CdV2Se4 [Fd-3m], on the lattice of CdCr2Se4 by WC => net magnetic moment 0.57 μB/atom
cubic Cu<sub>2</sub>SnO<sub>4</sub> (copper tin oxide) [Fd-3m, #227] by rVV10 => net magnetic moment 0.29 μB/atom